DFT results

r2SCAN gives the complex of an interstitial C atom and a substitutional P_Ru defect in Ru (P6_3/mmc) (cell with 96 lattice sites, defect–defect distance 3.48 Å, 3 bridging host atoms, C 6-fold coordinated to Ru) a change in the relaxation volume on pairing of 0.1 Å³, a largest displacement of a host atom of 0.14 Å, a Bader charge of C of -0.84 e, a shortest C-Ru distance of 1.99 Å, a Bader charge of P of -0.33 e and a shortest P-Ru distance of 2.54 Å.